formula	symmetry	functional	L* (CIELAB colour)	CIELAB a* (+ red, − green)	color parameter b*	CIELAB chroma
Nb4InSnC2	P-6m2	r2SCAN	74	2	-3	4
TiPd3Zn2	P4/mmm, no. 123	r2SCAN	78	1	3	4
Zr3TiSb2P2	P3m1, no. 156	r2SCAN	74	1	0.00	1
gupeiite (triiron silicide)	-	r2SCAN	84	-3	7	8
PrPtAl	Pnma, no. 62	r2SCAN	78	0.00	5	5
La2Pd3InSn4	P-4m2	r2SCAN	77	1	3	3
LuNiSn4	Cmmm, no. 65	r2SCAN	82	1	3	3
La2Au3Ga4Ge	P-4m2, no. 115	r2SCAN	79	-1	3	3
Hf2ZrNi2	P4/mbm, no. 127	r2SCAN	82	-3	8	8
La6RuIr2Pd	R3, no. 146	r2SCAN	75	0.00	-1	1
Pr2Ru3Ge5	Ibam, no. 72	r2SCAN	73	0.00	4	4
Pt2GaCrO8	Cmmm, no. 65	r2SCAN	55	0.00	-6	6
BaV2As2	I4/mmm	r2SCAN	63	-3	-4	5
Sc5CS5	C2/m, no. 12	r2SCAN	60	0.00	2	2
Zr2MnZn	P4/mmm, no. 123	r2SCAN	77	0.00	7	7
ScPd3Al2	P4/mmm, no. 123	r2SCAN	77	5	22	23
ScPdB4	Pbam, no. 55	r2SCAN	70	1	-2	2
LaPd4Au	Cmmm, no. 65	r2SCAN	82	-1	4	4
TiV	P4/nmm, no. 129	r2SCAN	75	-1	1	2
Nb3Mo5	Imm2, no. 44	r2SCAN	82	-1	1	1
Sr2PtGaN	P21/m, no. 11	r2SCAN	61	10	-2	10
Au2GaAl	R3m, no. 160	r2SCAN	90	0.00	4	4
BaMgGaGe2	I-4m2, no. 119	r2SCAN	77	-3	-6	6
BaCa2LaRh	P4/mmm	r2SCAN	75	2	-1	2
Ba3Zn4Ga2	C2/m	r2SCAN	76	6	16	18
MgPdP	P21/m, no. 11	r2SCAN	62	0.00	-10	10
Nb3Al3N	Fd-3m, no. 227	r2SCAN	78	2	2	3
Pd3Bi	Pmma, no. 51	r2SCAN	82	0.00	5	5
MnRuIrSi	F-43m	r2SCAN	75	3	2	4
Y3Mg3Ag2Au	P-62m	r2SCAN	84	-3	9	9
Ca3Pd4	R-3, no. 148	r2SCAN	73	6	8	10
Ag5Au2Al	Pbam, no. 55	r2SCAN	92	0.00	4	4